Calculated properties

compound & symmetry & experiment & method & remark & energy of formation [eV/atom] \\
\hline
Zn$_{2}$AlNS$_{2}$ & Cmc2$_{1}$ & - & GGA-PBEsol & - & -0.88 \\
Ni-Zn-Cu compound NiZn$_{2}$Cu$_{4}$ & R3m & - & PET-OMat-S (machine-learned potential) & - & -0.01 \\
In$_{8}$N$_{3}$As$_{4}$Sb & P3m1 & - & OFR2 & doubtful: it includes the strain energy of another functional's geometry & 0.00 \\
CsIn4I5 & R-3m & - & WC & - & -0.99 \\
hafnium vanadium carbide HfV$_{2}$C$_{2}$ & R$\bar{3}$m & - & PET-OMAD-S (machine-learned potential) & - & -0.62 \\
W-Pt-Co compound WPt$_{2}$Co & Cmcm & - & MACE-MPA-0 (machine-learned potential) & - & -0.21 \\
Cd$_{3}$Zn$_{3}$SSe$_{5}$ & P3m1 & - & PET-OMat-S+D3(BJ) (machine-learned potential) & - & -0.59 \\
Cu-Pb compound Cu$_{6}$Pb & R$\bar{3}$m & - & HSE & doubtful: it includes the strain energy of another functional's geometry & 0.12 \\
KNa2PO4 & I-42m & - & HSE & doubtful: it includes the strain energy of another functional's geometry & -2.31 \\
lead nickel selenide Pb$_{3}$Ni$_{2}$Se$_{5}$ & Cmmm & - & r2SCAN+rVV10 & - & -0.28 \\
MgPb$_{3}$S$_{3}$Se & R3m & - & PET-MAD-S 1.6 (machine-learned potential) & - & -0.90 \\
ZrTiSe2Te2 & P-3m1 & - & rev-vdW-DF2 & - & -1.02 \\
Cr$_{2}$CN & Ama2 & - & r²SCAN & - & -0.21 \\
Co-Pt compound Co$_{3}$Pt & P$\bar{6}$m2 & - & mBEEF & doubtful: it includes the strain energy of another functional's geometry & -0.07 \\
Ta-Rh-Co-Pt compound TaRhCoPt & Pmmm & - & SevenNet-0 (machine-learned potential) & - & -0.55 \\
Nb-Pt-Al compound Nb$_{2}$PtAl$_{3}$ & P6$_{3}$/mmc & - & rev-vdW-DF2 & doubtful: it includes the strain energy of another functional's geometry & -0.68 \\
MgAlNO & Pmc21 & - & LAK & doubtful: it includes the strain energy of another functional's geometry & -2.20 \\
SnSe & R-3m & SnSe (Pnma): formation enthalpy = -88.6 kJ/mol & r2SCAN+rVV10 & - & -0.42 \\
Mn-Ir-Cu-Al compound MnIr$_{4}$CuAl$_{2}$ & P4/mmm & - & GGA-PBEsol & - & -0.47 \\
tungsten vanadium selenide W$_{2}$VSe$_{6}$ & C2/m & - & rev-vdW-DF2 & - & -0.50 \\
calcium tantalum cobalt silicide Ca$_{2}$TaCo$_{4}$Si$_{3}$ & P$\bar{4}$m2 & - & HSE & - & -0.21 \\
InAl$_{6}$P$_{2}$As$_{5}$ & Imm2 & - & GGA-PBEsol & - & -0.42 \\
calcium mercury oxide Ca$_{2}$HgO$_{3}$ & P$\bar{3}$m1 & - & LDA & doubtful: it includes the strain energy of another functional's geometry & -2.37 \\
Sr3CoC3P2N & Pm & - & SevenNet-l3i5 (machine-learned potential) & - & -0.40 \\